[PBEsol on HSE06 geometries] ordered Hf0.5Zr0.5O2 [Pc, monoclinic], nearest-neighbor V(O)–W(Hf) pair, polar orthorhombic phase, Hf and Zr in alternate (001) planes, charge 0, spin 1, on the O site with 2 Hf and 2 Zr at a mean 2.19 Å, about C1 symmetry, nucleus: Zr with 6 O at 2.04 to 2.36 Å, 3.3 Å from the atom with the most spin (remark: hardly checked against measurements for such a metal; the isotropic part is numerically unsure by about 3 MHz; the isotropic part lacks core polarization): isotropic ⁹¹Zr hyperfine coupling a = 5.89 MHz
[r2SCAN on HSE06 geometries] monoclinic ZrO2 [P21/c], Sc on Zr's site next to Ta on Zr's site, charge +1, spin 1/2, about C1 symmetry, nucleus: Zr with 7 O at 2.06 to 2.23 Å, 2.2 Å from the atom with the most spin (remark: the isotropic part is numerically unsure by about 3 MHz; the isotropic part lacks core polarization; in a test radical the isotropic part was over 25% off the all-electron value): isotropic ⁹¹Zr hyperfine coupling a = 9.09 MHz